Calculated properties

| formula | case | theory | remark | adsorption energy (negative if bound) [eV] |
|---|---|---|---|---|
| N2H4(ads) on Ru(0001) with an initial EtCp coverage of 1.9 per nm² | simulation cell of 1.59 nm² in the surface plane | r2SCAN+rVV10//rev-vdW-DF2 | the same calculation in rev-vdW-DF2 missed its lab check on clean surfaces | -1.27 |